MgHg4S4Se (R3m), +0.8% biaxial strain in the (0001) plane
functional: HSE06
theoretical minimum direct band gap: 0.747 eV
E_strained − E_unstrained: 1.030 meV per atom
avg. in-plane stress (+ = tension): 0.792 GPa